HSE06 + SOC gives electrons in Sn2TeS6 (P-31m) a peak relaxation-time-normalized power factor at 300 K of 20 ×10¹⁰ W/(m K² s), a peak relaxation-time-normalized power factor at 600 K of 53 ×10¹⁰ W/(m K² s) and a peak relaxation-time-normalized power factor at 900 K of 81 ×10¹⁰ W/(m K² s). HSE06 + SOC gives positive charge carriers (holes) in WN2 (Fd-3m, #227) a thermopower at 600 K for a doping level of 1e+18 cm⁻³ of 689 uV/K, a thermopower at 600 K for a doping level of 1e+19 cm⁻³ of 491 uV/K, a thermopower at 600 K for a doping level of 1e+20 cm⁻³ of 293 uV/K and a thermopower at 600 K for a doping level of 1e+21 cm⁻³ of 101 uV/K. r2SCAN+U predicts that LaNiO2 (P4/mmm) (at 600 K) has a phononic part of the thermal conductivity of 3.4 W/m·K, a lattice contribution to thermal conductivity in the isotopically pure limit of 3.4 W/m·K, a lattice thermal conductivity at a grain size of 100 nm of 3.0 W/m·K, a lattice heat diffusivity of 1.1 mm²/s, a C_V of 3.00 MJ/(m³ K) and a C_v-weighted anharmonic phonon linewidth as % of frequency of 7.9. r2SCAN+rVV10 gives PdH2S4O14 (P21/c) a one-dimensional r.m.s. amplitude of vibration of palladium atoms at 0 K of 0.040 angstrom, a one-dimensional r.m.s. amplitude of vibration of hydrogen atoms at 0 K of 0.136 angstrom, a one-dimensional r.m.s. amplitude of vibration of sulfur atoms at 0 K of 0.047 angstrom and a one-dimensional r.m.s. amplitude of vibration of oxygen atoms at 0 K of 0.067 angstrom. r2SCAN predicts that Tb3CuSnS7 (P63, #173) (remark: signs depend on the cell's orientation) has a lattice contribution to the linear electro-optic coefficient r33 of 0.90 pm/V, a lattice contribution to the linear electro-optic coefficient r51 of -0.90 pm/V, a lattice contribution to the linear electro-optic coefficient r13 of -0.61 pm/V and a lattice contribution to the linear electro-optic coefficient r41 of -0.06 pm/V. r2SCAN + SOC predicts that positive charge carriers (holes) in K2S5 (P212121, #19) has a thermopower at 300 K for a doping level of 1e+18 cm⁻³ of 656 uV/K, a thermopower at 300 K for a doping level of 1e+19 cm⁻³ of 457 uV/K, a thermopower at 300 K for a doping level of 1e+20 cm⁻³ of 260 uV/K and a thermopower at 300 K for a doping level of 1e+21 cm⁻³ of 77 uV/K. r2SCAN+rVV10 predicts that Sr6P3N (R-3, #148) has a ΔE_hull of 55 meV/atom, a cohesive energy of 3.83 eV/atom and a mass density of 3.37 g/cm3. r2SCAN predicts that AgZn2AlSe4 (I-42m) (remark: signs depend on the cell's orientation) has a Pockels tensor component r41 of 2.52 pm/V and a Pockels tensor component r63 of 2.30 pm/V. r2SCAN+U and HSE06 predicts that Ca2TaVO6 (P-1, #2) has a max. polar LO freq. of 779 cm⁻¹. r2SCAN + SOC predicts that electrons as charge carriers in BaAl2As2 (P21/c, #14) has a peak relaxation-time-normalized power factor at 300 K of 11 ×10¹⁰ W/(m K² s), a peak relaxation-time-normalized power factor at 600 K of 26 ×10¹⁰ W/(m K² s) and a peak relaxation-time-normalized power factor at 900 K of 36 ×10¹⁰ W/(m K² s). r2SCAN + SOC predicts that electrons as charge carriers in Bi3In3S8 (R-3m, #166) (remark: The undoped crystal's own electrons and holes change the coefficient by 10 μV/K or more up to 10²⁰ per cm³ at 300 K, up to 10²¹ at 600 K and up to 10²¹ at 900 K, and the second set's often at heavier doping and lower temperature too. Those values hang on the overlap, and on giving electrons and holes the same relaxation time. r2SCAN can close a real gap. HSE06 gives these bands no gap) has a thermopower at 600 K for a doping level of 1e+18 cm⁻³ of -4 uV/K, a thermopower at 600 K for a doping level of 1e+19 cm⁻³ of -4 uV/K, a thermopower at 600 K for a doping level of 1e+20 cm⁻³ of -4 uV/K and a thermopower at 600 K for a doping level of 1e+21 cm⁻³ of 0 uV/K. r2SCAN predicts that Ho3PON4 (I4/mcm) (remark: 4f levels left out) has a ΔE_hull of 0.0 meV/atom and a mass density of 9.49 g/cm3.